Simulation summary

orthorhombic V2WPN [Cmcm] was studied in r2SCAN meta-GGA, where its E_f equals -0.70 eV/atom.
ScAsS [P4/nmm] was studied in DFT (PBE), where its E_f equals -1.34 eV/atom.
Fr3NiCl5 [P21/m] was studied in r2SCAN+U, where its E_f equals -1.81 eV/atom.
tetragonal Li5InTe4 [I-4] was studied in HSEsol, where its E_f equals -0.93 eV/atom.
monoclinic MgB2O4 [C2/c] was studied in r2SCAN meta-GGA, where its E_f equals -2.69 eV/atom.
orthorhombic Rb3FeCl5 [Cmcm] was studied in r2SCAN+U+rVV10, where its E_f equals -1.86 eV/atom.
Ca2Os2Si2B [I4/mmm] was studied in r2SCAN meta-GGA, where its E_f equals -0.44 eV/atom.
Within HSE06 hybrid DFT, tetragonal SrAgTeF [P4/nmm] is found to have an E_f of -2.10 eV/atom.
tetragonal Li2PbBr4 [P4/mmm] was studied in r2SCAN+rVV10, where its E_f equals -1.30 eV/atom.
tetragonal LaVN2 [P4/nmm] was studied in DFT (PBE), where its E_f equals -1.12 eV/atom.
Within r2SCAN+U+rVV10, Cr2VF6 [P42/mnm] is found to have an E_f of -2.73 eV/atom.
tetragonal Ni2MnF6 [P42/mnm] was studied in PBE+U, where its E_f equals -2.56 eV/atom.